First-principles data

Compound; Symmetry; Case; Method; Remark; Result
Hf2S3Se; P3m1, trigonal; substitutional As impurity at the S site (As_S) (site 1 of 3), 1 in 12; rev-vdW-DF2; -; computed ε(lowest unoccupied) − ε(highest occupied) 0.000 eV
Ba2WO5; Pnma; Ru substituting for W, 1 in 4; hybrid DFT (HSE06); -; "computed ε(lowest unoccupied) − ε(highest occupied) 1.790 eV; total magnetization of the cell 2 μ_B; largest local spin magnetic moment μ_spin 1.077 μ_B"
K2AgCuTe2; P-6m2; Hg substituting for Ag, 1 in 4; DFT (LDA); -; computed ε(lowest unoccupied) − ε(highest occupied) 0.000 eV
ZrAuGa; Pnma; -; WC; -; computed ε(lowest unoccupied) − ε(highest occupied) 0.000 eV
Na2CdMnCl6; R3, rhombohedral; neutral Mn interstitial (Mn_i), 30-atom cell; BLYP; -; computed ε(lowest unoccupied) − ε(highest occupied) 0.195 eV
Ti3InN; R-3m, rhombohedral; -; r2SCAN+rVV10; -; computed ε(lowest unoccupied) − ε(highest occupied) 0.000 eV
MgBi2O6; P42/mnm; N substituting for O (site 1 of 2), 1 in 24; DFT (r2SCAN); -; computed ε(lowest unoccupied) − ε(highest occupied) 0.162 eV
kesterite-type copper zinc tin selenide; -; substitutional Cd impurity at the Cu site (Cd_Cu) (site 1 of 2), 10% Cd; DFT (r2SCAN); -; computed ε(lowest unoccupied) − ε(highest occupied) 0.000 eV
InGa4AsSb4; Cm, monoclinic; neutral As-on-Sb antisite defect (As_Sb) (site 3 of 4), 30-atom cell; DFT (r2SCAN); -; computed ε(lowest unoccupied) − ε(highest occupied) 0.043 eV
skippenite (Bi2Se2Te); R-3m; -; HISS+SOC; doubtful; computed ε(lowest unoccupied) − ε(highest occupied) 0.337 eV
Cs2MnCl4 (dicesium manganese tetrachloride); C2/m, monoclinic; neutral Mn interstitial (Mn_i), 28-atom cell; HSEsol; -; "computed ε(lowest unoccupied) − ε(highest occupied) 0.992 eV; total magnetization of the cell 3 μ_B; largest local spin magnetic moment μ_spin 4.516 μ_B"
Cu2ZnGeS2Se2; Fmm2, orthorhombic; substitutional Ga impurity at the Ge site (Ga_Ge), 20% Ga; optB86b-vdW; -; computed ε(lowest unoccupied) − ε(highest occupied) 0.000 eV
Cd3Hg2Se4Te; P1, triclinic; substitutional Cu impurity at the Hg site (Cu_Hg) (next to 2 Se and 2 Te), 1 in 6; MS-PBEl; -; computed ε(lowest unoccupied) − ε(highest occupied) 0.000 eV
In5As2Sb3; Cm; Se substituting for Sb (site 2 of 3), 1 in 9; DFT-PBEsol; -; computed ε(lowest unoccupied) − ε(highest occupied) 0.000 eV
Ga6Al2N3As5; P1; P substituting for N (site 2 of 3), 1 in 6; DFT-PBEsol; -; computed ε(lowest unoccupied) − ε(highest occupied) 0.000 eV
In8P4As3Sb; P3m1; neutral In interstitial, 48-atom cell; hybrid DFT (HSE06); -; computed ε(lowest unoccupied) − ε(highest occupied) 0.000 eV
Hg5S3Se2; C2; Cl substituting for S (site 2 of 2), 11.1% Cl; vdW-DF2; -; computed ε(lowest unoccupied) − ε(highest occupied) 0.000 eV
ZnAu2F8; P21/c; Ga substituting for Zn, 1 in 4; PBE0; doubtful: the k-mesh, or the interpolation on it, may be too coarse; computed ε(lowest unoccupied) − ε(highest occupied) 0.289 eV
AgSbTe2; Fd-3m; Cl substituting for Te, 12.5% Cl; SOGGA; -; computed ε(lowest unoccupied) − ε(highest occupied) 0.000 eV
Cd5ZnTe6; R3, rhombohedral; substitutional Se impurity at the Te site (Se_Te) (site 3 of 4), 1 in 12; v2-sregTM; -; computed ε(lowest unoccupied) − ε(highest occupied) 1.085 eV
Hf3Pd4Bi2Sb2; Fmm2; neutral Pd vacancy, 33-atom cell; r2SCAN+SOC; -; computed ε(lowest unoccupied) − ε(highest occupied) 0.175 eV
Mg7CoGe6O21; R-3, rhombohedral; middle pair; r2SCANh; -; "computed ε(lowest unoccupied) − ε(highest occupied) 2.540 eV; total magnetization of the cell 2 μ_B; largest local spin magnetic moment μ_spin 1.093 μ_B"
CaAg2C2O6; R-3; Pb substituting for Ag, 1 in 8; DFT-PBEsol; -; computed ε(lowest unoccupied) − ε(highest occupied) 0.096 eV
SrRuP2O8; C2/m, monoclinic; substitutional As impurity at the P site (As_P), 1 in 6; hybrid DFT (HSE06); -; "computed ε(lowest unoccupied) − ε(highest occupied) 1.968 eV; total magnetization of the cell 6 μ_B; largest local spin magnetic moment μ_spin 1.301 μ_B"